Calculated properties

| Crystal | Method | Calculated E<sub>g</sub> (direct) [eV] | Calculated band gap including spin-orbit coupling [eV] |
|---|---|---|---|
| hexagonal Bi<sub>2</sub>Ge<sub>2</sub>Te<sub>5</sub> | DFT-HSE06 | 1.09 | 0.19 |